O2 adsorbed on Al-terminated RuAl(100) was studied in rev-vdW-DF2 (remark: this method missed its lab check), where its adsorption energy (negative values indicate binding) equals -3.43 eV and its formation energy relative to H2O(g) and H2(g) equals 1.43 eV.
Within hybrid DFT (HSE06), H at an interstitial site in amorphous Ga-Zn oxide (Ga:Zn = 5:1 at. ratio) (174-atom sample no. 3) (remark: a learned potential made the glass; not checked against measurements; the RPA puts such levels lower in energy) is found to have a +1/-1 charge-state transition level measured downward from the CBM (each charge at its preferred site, non-hydride configurations excluded at -1) of -0.24 eV and an energy separation E_C − E_T for the +1/-1 transition between the lowest-energy sites of the two charge states of -0.24 eV.
the gas-phase dissociation NbCl5(PH3) → NbCl4(PH3) + Cl was studied in B2GP-PLYP-D3(BJ)//ωB97X-D3(BJ) (remark: not checked against measurements), where its bond dissociation energy D_0 equals 3.06 eV.
Within HSE06 on r2SCAN geometries, an O atom (bonded to 1 In, 1 Ga and 2 Zn; 3.32 Å from the defect) at an O vacancy (charge +2; the missing O was bonded to 2 In and 1 Zn; nearest metals Zn at 2.0 Å, In at 2.4 Å, In at 2.6 Å, In at 3.1 Å and Zn at 3.1 Å) in a-In–Ga–Zn–O with cation ratio In:Ga:Zn = 4:2:3 (remark: such values missed their lab check; a learned potential made the glass) is found to have a ¹⁷O quadrupolar coupling constant C_Q of -4.17 MHz.